DFT results

Pca2_1 ZrO2 (110) slab in vacuum (8 cation layers), c as the polar axis, uptake of 5 H2O per surface in a 37 Å² cell | r2SCAN+rVV10 (remark: not checked against measurements) | ⟨d_M–O⟩ for surface μ_3-O 2.10 Å | mean net Bader charge of surface O coordinated to 3 metal atoms -1.32 e | mean OH–cation bond distance for surface OH with 1 cation neighbour 2.13 Å | mean Bader charge q_B of surface OH ligands bound to 1 metal centre -0.69 e | mean metal–ligand bond length of surface OH species attached to 2 metal centres 2.20 Å | average Bader charge on surface OH groups coordinated to 2 metal atoms -0.70 e
a free-standing (111) film of 5 cation layers cut from monoclinic (P21/c) HfO2, with 4 H2O taken up on each face per 49 Å² cell | r2SCAN+rVV10 (remark: not checked against measurements) | ⟨d_M–O⟩ for surface μ_3-O 2.10 Å | mean net Bader charge of surface O coordinated to 3 metal atoms -1.31 e | ⟨d_M–O⟩ for surface μ_4-O 2.17 Å | mean net Bader charge of surface O coordinated to 4 metal atoms -1.34 e | mean OH–cation bond distance for surface OH with 1 cation neighbour 2.11 Å | mean Bader charge q_B of surface OH ligands bound to 1 metal centre -0.69 e
freestanding (-111)-oriented monoclinic Hf0.5Zr0.5O2 (P21/c) thin film with a thickness of 5 cation layers, alternating Hf/Zr layers, coverage of 5 H2O per 44 Å² surface cell on each side | r2SCAN+rVV10 (remark: not checked against measurements; some molecules are loosely bound and turn easily; sensitive to the arrangement of H) | mean cation–O bond length for 3-coordinate O on the lower-vacuum-level side 2.12 Å | ⟨q_Bader⟩ of O bound to 3 cations at the lower-E_vac surface -1.31 e | mean cation–O bond length for 4-coordinate O on the lower-vacuum-level side 2.18 Å | ⟨q_Bader⟩ of O bound to 4 cations at the lower-E_vac surface -1.35 e | mean d(cation–OH) for OH bonded to 1 cation on the face with lower E_vac 2.20 Å | average OH Bader charge on the termination with the lower vacuum level (species bound to 1 cation) -0.70 e